Calculated properties

| compound | symmetry | functional | birefringence Δn calculated with HSE06 | refractive index n (HSE06) | experiment |
|---|---|---|---|---|---|
| BaC4O4 | I-4m2 | HSE06, on the structure from r2SCAN, of the electrons alone, at long wavelengths | 0.354 | 1.652 | - |
| Cs2HfCl6 | Fm-3m | HSE06, on the structure from r2SCAN+rVV10, of the electrons alone, at long wavelengths | 0.000 | 1.681 | - |
| BiTaOF6 | P2_1/m | HSE06, on the structure from r2SCAN, of the electrons alone, at long wavelengths | 0.293 | 1.716 | - |
| Ba(ClO2)2 | C2/m | HSE06, on the structure from r2SCAN, of the electrons alone, at long wavelengths | 0.270 | 1.675 | - |
| NaB2AsO6 | P-31c | HSE06, on the structure from r2SCAN, of the electrons alone, at long wavelengths | 0.204 | 1.691 | - |
| KBi(CO3)2 | R-3 | HSE06, on the structure from r2SCAN, of the electrons alone, at long wavelengths | 0.308 | 1.716 | - |
| K2Hf(BO3)2 | P-3m1 | HSE06, on the structure from r2SCAN, of the electrons alone, at long wavelengths | 0.164 | 1.639 | - |
| LiInSe2 | R-3m | HSE06, on the structure from r2SCAN+rVV10, of the electrons alone, at long wavelengths | 0.241 | 2.700 | LiInSe2 (Pna21): refractive index = 2.253 (single crystal, at 2000 nm, least principal value, as-grown crystal, n_X) |
| LiBi(CO3)2 | Pmn2_1 | HSE06, on the structure from r2SCAN, of the electrons alone, at long wavelengths | 0.319 | 1.856 | - |
| Cs2HgF4 | I4/mmm | HSE06, on the structure from r2SCAN, of the electrons alone, at long wavelengths | 0.007 | 1.555 | - |
| Bi3(TeO6)(BO3) | P6_3 | HSE06, on the structure from r2SCAN, of the electrons alone, at long wavelengths | 0.003 | 2.126 | - |
| CaBrO2(ClO2) | C2 | HSE06, on the structure from r2SCAN, of the electrons alone, at long wavelengths | 0.263 | 1.675 | - |
| Pb7O4(BO3)Br3 | C2/c | HSE06, on the structure from r2SCAN, of the electrons alone, at long wavelengths | 0.073 | 2.186 | - |
| SrThN2 | R-3m | HSE06, on the structure from r2SCAN+rVV10, of the electrons alone, at long wavelengths | 0.212 | 2.532 | - |